Calculated properties

a-Al₂O₃ with a surface OH coverage of 7.2 per nm², MoCl5 adsorbed on a full inhibitor layer of phenylphosphonic acid (bound by PhPO3H2 + OH* → PC6H6O3* + H2O; 3.6 per nm²), 1.11 nm² cell, gas at 10 Pa by transition-state theory on r2SCAN+rVV10 (remark: not checked against measurements; one patch of a glass that a learned potential made; the slab has a lower form; with estimated vibrations) => log10(equilibrium coverage) of the molecularly adsorbed species at 400 °C, as a fraction of sites and with reactions neglected -6.4
p(2×2) asymmetric-dimer structure of clean Ge(100), Si3H8 adsorbed, 1.28 nm² cell, gas at 10 Pa by transition-state theory on optB88-vdW//r2SCAN+rVV10 (remark: not checked against measurements) => log10(equilibrium coverage) of the molecularly adsorbed species at 250 °C, as a fraction of sites and with reactions neglected -8.0
W (110), bare, MoCl5 adsorbed on a full inhibitor layer of 1,2-ethanedithiol (bound by ethanedithiol → C2H5S2* + ½ H2; 3.4 per nm²), less one molecule per cell,, 1.48 nm² cell, gas at 10 Pa by transition-state theory on r2SCAN+rVV10 (remark: not checked against measurements; the inhibitors move aside, over an unknown barrier; with estimated vibrations) => log10(equilibrium coverage) of the molecularly adsorbed species at 400 °C, as a fraction of sites and with reactions neglected 0.0
a-TiO₂:OH (4.1 per nm²) with O-Mo(CO)₃(cht·H)* from the O-H* + Mo(cht)(CO)₃ step, H2 adsorbed, 1.46 nm² cell, gas at 10 Pa by transition-state theory on optB88-vdW//r2SCAN+rVV10 (remark: not checked against measurements; one patch of a glass that a learned potential made) => log10(equilibrium coverage) of the molecularly adsorbed species at 250 °C, as a fraction of sites and with reactions neglected -8.8
bare Cu(111), bis(hexafluoroacetylacetonato)copper adsorbed on a full inhibitor layer of butanethiol (bound by BuSH → C4H9S* + ½ H2; 6.1 per nm²), less one molecule per cell,, 1.48 nm² cell, gas at 10 Pa by transition-state theory on r2SCAN+rVV10 (remark: not checked against measurements; the adsorbed precursor is ionized, so this holds only at about one per cell; with estimated vibrations) => log10(equilibrium coverage) of the molecularly adsorbed species at 250 °C, as a fraction of sites and with reactions neglected -4.7
amorphous MoO3 with 4.1 OH per nm² (a model of molybdenum's native oxide), MoO2Cl2 adsorbed on a full inhibitor layer of acetic acid (bound by AcOH + OH* → C2H3O2* + H2O; 4.1 per nm²), 1.46 nm² cell, gas at 10 Pa by transition-state theory on optB88-vdW//r2SCAN+rVV10 (remark: not checked against measurements; a structure isn't fully relaxed; one patch of a glass that a learned potential made; the reference layer relaxed to a lower form; with estimated vibrations) => log10(equilibrium coverage) of the molecularly adsorbed species at 400 °C, as a fraction of sites and with reactions neglected -8.2
β-Si3N4(0001) with 6.0 OH and 6.0 NH per nm², carrying the product of O-H* + Mo(MeCp)(CO)2(NO) → O-Mo(CO)2(NO)* + MeCpH, H2 adsorbed, 1.50 nm² cell, gas at 10 Pa by transition-state theory on HSE06-D3(BJ)//r2SCAN+rVV10 (remark: not checked against measurements; the precursor's own reaction is doubtful; the slab has a lower form) => log10(equilibrium coverage) of the molecularly adsorbed species at 250 °C, as a fraction of sites and with reactions neglected -8.6
a-SiO₂ with a surface OH coverage of 4.1 per nm², trihydrido(trimethylamine)aluminium adsorbed on a full inhibitor layer of (dimethylamino)trimethylsilane (bound by SiMe3(NMe2) + H* → SiC3H9* + C2H7N; 2.8 per nm²), less one molecule per cell,, 1.45 nm² cell, gas at 10 Pa by transition-state theory on optB88-vdW//r2SCAN+rVV10 (remark: not checked against measurements; one patch of a glass that a learned potential made; the slab has a lower form; with estimated vibrations) => log10(equilibrium coverage) of the molecularly adsorbed species at 250 °C, as a fraction of sites and with reactions neglected -5.1
(2×2)-O/Ru(0001) with 1/4 ML of O at hcp sites, tricarbonyl(trimethylenemethane)ruthenium adsorbed on a full inhibitor layer of aniline (bound by aniline → C6H6N* + ½ H2; 4.0 per nm²), less one molecule per cell,, 1.76 nm² cell, gas at 10 Pa by transition-state theory on rev-vdW-DF2//r2SCAN+rVV10 (remark: not checked against measurements; with estimated vibrations) => log10(equilibrium coverage) of the molecularly adsorbed species at 250 °C, as a fraction of sites and with reactions neglected -6.5
amorphous InGaZnO4 with 6.9 OH per nm², (1-ethyl-1,4-cyclohexadiene)(ethylbenzene)ruthenium adsorbed, 1.16 nm² cell, gas at 10 Pa by transition-state theory on rev-vdW-DF2//r2SCAN+rVV10 (remark: not checked against measurements; crowded by its periodic images; one patch of a glass that a learned potential made; the slab has a lower form) => log10(equilibrium coverage) of the molecularly adsorbed species at 250 °C, as a fraction of sites and with reactions neglected -5.6
bare TiN(100) slab, dicarbonyl(methylcyclopentadienyl)(nitrosyl)molybdenum adsorbed on a full inhibitor layer of butanethiol (bound by BuSH → C4H9S* + ½ H2; 5.6 per nm²), 1.78 nm² cell, gas at 10 Pa by transition-state theory on rev-vdW-DF2//r2SCAN+rVV10 (remark: not checked against measurements; the reference layer relaxed to a lower form; with estimated vibrations) => log10(equilibrium coverage) of the molecularly adsorbed species at 250 °C, as a fraction of sites and with reactions neglected -11.2
amorphous HfO2 with 6.7 OH per nm², H2O adsorbed on a full inhibitor layer of CF3COOH (bound by CF3COOH + OH* → C2O2F3* + H2O; 4.2 per nm²), 1.19 nm² cell, gas at 10 Pa by transition-state theory on HSE06-D3(BJ)//r2SCAN+rVV10 (remark: r2SCAN+rVV10 missed its lab check on layers' densities and losses; one patch of a glass that a learned potential made) => log10(equilibrium coverage) of the molecularly adsorbed species at 250 °C, as a fraction of sites and with reactions neglected -2.0
bare cubic TaN(100), distorted, tetraisopropoxohafnium adsorbed, 1.54 nm² cell, gas at 10 Pa by transition-state theory on r2SCAN+rVV10 (remark: not checked against measurements; a structure isn't fully relaxed; the ideal slab's distortion is peculiar to this cell) => log10(equilibrium coverage) of the molecularly adsorbed species at 250 °C, as a fraction of sites and with reactions neglected 0.0
OH-terminated disordered RuO₂ layer on Ru(0001) at 3.8 OH/nm², modelling native ruthenium oxide, tetrakis(dimethylamido)hafnium adsorbed on a full inhibitor layer of acetylacetone (enol) (bound by Hacac + OH* → C5H7O2* + H2O; 2.5 per nm²), less one molecule per cell,, 1.57 nm² cell, gas at 10 Pa by transition-state theory on rev-vdW-DF2//r2SCAN+rVV10 (remark: not checked against measurements; its electronic state is in doubt; one patch of a glass that a learned potential made; with estimated vibrations) => log10(equilibrium coverage) of the molecularly adsorbed species at 250 °C, as a fraction of sites and with reactions neglected -3.4
Rh (111), bare, tetrakis(dimethylamido)hafnium adsorbed, 0.99 nm² cell, gas at 10 Pa by transition-state theory on rev-vdW-DF2//r2SCAN+rVV10 (remark: this method missed its lab check on desorption; crowded by its periodic images; its electronic state is in doubt; r2SCAN+rVV10's magnetism here may be an artefact) => log10(equilibrium coverage) of the molecularly adsorbed species at 250 °C, as a fraction of sites and with reactions neglected 0.0
hydroxylated rutile SnO₂(110) surface, terminal OH density 4.7 nm⁻² and bridging OH density 4.7 nm⁻², MoCl5 adsorbed, 1.29 nm² cell, gas at 10 Pa by transition-state theory on r2SCAN+rVV10 (remark: not checked against measurements; includes a surface proton's move; sensitive to the slab's thickness) => log10(equilibrium coverage) of the molecularly adsorbed species at 250 °C, as a fraction of sites and with reactions neglected 0.0
OH-terminated a-WO₃ (4.1 OH/nm²) as a model for tungsten native oxide, MoO2Cl2 adsorbed on a full inhibitor layer of butylphosphonic acid (bound by BuPO3H2 + OH* → PC4H10O3* + H2O; 1.4 per nm²), less one molecule per cell,, 1.46 nm² cell, gas at 10 Pa by transition-state theory on rev-vdW-DF2//r2SCAN+rVV10 (remark: not checked against measurements; one patch of a glass that a learned potential made; with estimated vibrations) => log10(equilibrium coverage) of the molecularly adsorbed species at 400 °C, as a fraction of sites and with reactions neglected -8.7
bare C54-phase TiSi₂(001), tris(acetylacetonato)ruthenium adsorbed, 1.57 nm² cell, gas at 10 Pa by transition-state theory on optB88-vdW//r2SCAN+rVV10 (remark: not checked against measurements; crowded by its periodic images; the adsorbed molecule has a nearly broken bond; the slab has a lower form) => log10(equilibrium coverage) of the molecularly adsorbed species at 250 °C, as a fraction of sites and with reactions neglected 0.0
Ta (110), bare, tetrakis(dimethylamido)hafnium adsorbed, 1.23 nm² cell, gas at 10 Pa by transition-state theory on r2SCAN+rVV10 => log10(equilibrium coverage) of the molecularly adsorbed species at 250 °C, as a fraction of sites and with reactions neglected 0.0
hydroxylated hexagonal La2O3(0001), with 10.0 OH per nm², MoCl5 adsorbed on a full inhibitor layer of aniline (bound by aniline + OH* → C6H6N* + H2O; 3.3 per nm²), less one molecule per cell,, 1.20 nm² cell, gas at 10 Pa by transition-state theory on rev-vdW-DF2//r2SCAN+rVV10 (remark: not checked against measurements; the adsorbed precursor is ionized, so this holds only at about one per cell; the slab has a lower form; the surface has many forms, and lower ones may exist; with estimated vibrations) => log10(equilibrium coverage) of the molecularly adsorbed species at 400 °C, as a fraction of sites and with reactions neglected -5.6
4H-SiC(0001), with one OH on each top Si atom, tricarbonyl(2,3-dimethylbutadiene)ruthenium adsorbed, 0.98 nm² cell, gas at 10 Pa by transition-state theory on r2SCAN+rVV10 (remark: not checked against measurements; on the hexagonally stacked one of this polytype's two terraces) => log10(equilibrium coverage) of the molecularly adsorbed species at 250 °C, as a fraction of sites and with reactions neglected -8.9